DFT results

At the r²SCAN+U level, Sr3TiVO7 (space group I4mm) shows a formation energy of -3.2 eV/atom.
At the r²SCAN level, RbGdO2 (space group R-3m, No. 166) shows a formation energy of -2.9 eV/atom.